DFT results

Calculations on SnTiSiGeO7 [P1] with MACE-MPA-0 (machine-learned potential) yield a formation energy of -2.37 eV per atom. Calculations on rhombohedral CdIn4P4S [R3m] with DFT-PBEsol yield a formation energy of -0.29 eV per atom.